First-principles data

Q: What does r2SCAN+rVV10 give for Pb2EuI6 (R-3m)?
A: The bulk modulus is 14 GPa.

Task: estimate the r²SCAN result for AgZn (I41/amd).
Answer: bulk modulus 105 GPa

Q: What does r²SCAN give for YSc4In5 (P4/mmm)?
A: The bulk modulus is 70 GPa.

Q: What does r²SCAN give for LaAsS (Pnma)?
A: The bulk modulus is 76 GPa.

Task: estimate the r²SCAN result for Mg6GaGe2 (Immm).
Answer: bulk modulus 52 GPa

Task: estimate the r²SCAN result for Pd4Pt3In (C2/m).
Answer: bulk modulus 202 GPa

Q: What does r²SCAN give for Sr2RhAg (P21/m)?
A: The bulk modulus is 38 GPa.

Task: estimate the r2SCAN+U result for NiGaO3 (P-1).
Answer: bulk modulus 210 GPa